Calculated properties

crystal, symmetry, system, method, result
CuMgZnAlTe4, I-4, -, MACE-MPA-0 (machine-learned potential), formation energy per atom -0.52 eV atom⁻¹
CoNiCuSn2, P3m1, biaxially strained by -1% in the (11-20) plane, HISS, volume 15.1 Å3/atom
BaBi2O4, R-3m, -, r²SCAN+rVV10, volume 17.6 Å3/atom
HfTi2InB, P4/mmm, -, RPA@r²SCAN, formation energy per atom -0.39 eV atom⁻¹